When aluminium orthophosphate in No. 82 is calculated with DFT-PBEsol, the computed minimum direct band gap is 5.740 eV.

We ran DFT-PBEsol on Al4ScAs5 in No. 82 and found that its computed minimum direct band gap is 1.780 eV.

We ran hybrid DFT (HSE06) on Li2AlIrO4 in P2/m (+2% biaxial strain in the (100) plane) and found that its computed minimum direct band gap is 3.625 eV.

When PbRb2I4 in No. 12 is calculated with DFT (LDA), the computed minimum direct band gap is 2.410 eV.

We ran DD-RSH-CAM on ZnRb2O2 in No. 72 and found that its computed minimum direct band gap is 5.486 eV.

We ran GLLB-SC on HgCd5S5Se in No. 156 and found that its computed minimum direct band gap is 1.017 eV.

When PtN2 in Pa-3 is calculated with hybrid DFT (HSE06), the computed minimum direct band gap is 2.913 eV.

When α-tungstia in No. 129 (+1.5% shear deformation between [001] and [110]) is calculated with hybrid DFT (HSE06), the computed minimum direct band gap is 1.770 eV, the E(ε) − E(0) is 0.597 meV atom⁻¹ and the τ is 0.913 GPa. Experimentally, unstrained WO3 (P21/c) has a smallest direct gap of 3.5 eV (direct optical gap, photoelectrochemical).

When HgYCsBr6 in No. 149 (at 1 GPa) is calculated with hybrid DFT (HSE06), the computed minimum direct band gap is 3.183 eV.

When SrSbPO6 in No. 149 (in the SrSbAsO6 lattice) is calculated with HISS, the computed minimum direct band gap is 5.793 eV.

We ran hybrid DFT (HSE06) on Ga2In5P5As2 in No. 160 (at 3 GPa) and found that its computed minimum direct band gap is 1.083 eV.

We ran hybrid DFT (HSE06) on Zn2Li2AsP in No. 8 (uniaxial ε_[100] = +2.4%, ε⊥ = 0) and found that its computed minimum direct band gap is 1.675 eV.